First-principles data

tetragonal MgNi2C in P4/mmm, No. 123 by r2SCAN meta-GGA => formation enthalpy 0.12 eV/atom
orthorhombic Rb3Mg2PbBi3 in Cmme, No. 67 by r2SCAN+rVV10 => formation enthalpy -0.50 eV/atom
monoclinic La2NiH6 in P21/m, No. 11 by r2SCAN meta-GGA => formation enthalpy -0.58 eV/atom
hexagonal ZrPdP in P-62m, No. 189 by r2SCAN meta-GGA => formation enthalpy -1.14 eV/atom